Calculated properties

the reaction Co(EtCp)2* → Co(EtCp)* + (EtCp)* on Si-terminated CoSi2(111) precovered with 16.1 Si per nm², 1.49 nm² cell
functional: harmonic transition-state theory on rev-vdW-DF2
remark: this method missed its lab check on clean surfaces' barriers; DFT didn't follow the whole path; may be too fast, as any rise to the separated fragments isn't counted
log10(k_1/s⁻¹), forward step, T = 200 °C: -4.8
log10(k_1/s⁻¹), forward step, T = 300 °C: -1.5
log10(k_1/s⁻¹), forward step, T = 400 °C: 0.9
log10 of the fraction of gas-phase collisions with the surface that lead to reaction at 300 °C: -6.7

interstitial H in amorphous Ga-Sn-Zn oxide (Ga:Sn:Zn = 1:2:4), charge -1, with H bonded to Zn at 1.73 Å, Sn at 1.86 Å, and 2.39 Å from the nearest O
functional: r²SCAN
remark: a learned potential made the glass; this method's wavenumbers just missed their lab check
highest hydrogen mode frequency, harmonic: 1362 cm^-1
QTAIM charge of H: -0.39 e

A-type La2O3, (N_O–Zr_La) defect complex, charge -2, at a 6-fold site of O, Cs symmetry, local vibrational mode: the only one, mainly a stretch of Zr-N
functional: PBEsol at r2SCAN's lattice
remark: its lab check passed, but had no case like this
harmonic frequency ω: 576 cm^-1

amorphous InGaZnO4 slab bearing 6.9 OH per square nanometer of surface, band of the O-H stretch of OH bonded to Ga (one mode per cell) at the reacting site before the step O-H* + O-AlMe2* → (O)2AlMe* + CH4 (earlier: AlMe3 monomer binds at O-H and loses Me as CH4), A_cell = 1.2 nm²
functional: r2SCAN+rVV10
remark: one small patch, and a learned potential made the glass
mean length of the bonds involved in the stretch: 0.962 angstrom

V_N near the Si3N4/Si(111) interface, 2.4 Å deep in the a-Si3N4 layer measured from interface 1, bonded to 3 Si
functional: HSE06
remark: one site in one model; one charge is only metastable; this method missed its lab check
E_t − E_v (+1/0), Si: 2.64 eV
thermodynamic transition level (+1/0), energy below the conduction band minimum of Si: -1.52 eV
thermodynamic charge-state transition energy (+1/0) measured from the valence band top of amorphous Si3N4: 4.13 eV
conduction band minimum of amorphous Si3N4 minus the (+1/0) charge transition level: 0.32 eV

Bi monomer at a close-packed step on Ni(100)
functional: transition-state theory on RPBE
remark: the same calculation in r2SCAN+rVV10 missed its lab check on barriers
edge-diffusion jump rate per path along the base of the step at 25 °C: 3.1e+07 s⁻¹
edge-diffusion jump rate per path along the base of the step at 100 °C: 2.8e+08 s⁻¹
edge-diffusion jump rate per path along the base of the step at 250 °C: 3.3e+09 s⁻¹
edge-diffusion jump rate per path along the base of the step at 400 °C: 1.3e+10 s⁻¹

beta-Ga2O3 (space group C2/m), point defect Au_Ga, charge +1, spin 1/2, on the Ga site with 6 O at a mean 2.00 Å, about C1 symmetry, nucleus: Au with 6 O at 1.99 to 2.25 Å, part of the defect and with the most spin
functional: HSE06
remark: transition-metal guests' couplings missed their lab check; the orbital term is left out, and may be large
¹⁹⁷Au isotropic hyperfine coupling constant: -74.9 MHz
b(¹⁹⁷Au) (A_∥ = A_iso + 2b): 18.0 MHz

m-HfO2, (Y_Hf–Cu_i) defect complex, most stable geometry for each charge state
functional: r²SCAN
remark: not checked against measurements
Ω_rel for q = +1 with E_F at the valence-band maximum: 13.8 Å³
ΔV_rel (q = +1, E_F = E_C): 14.6 Å³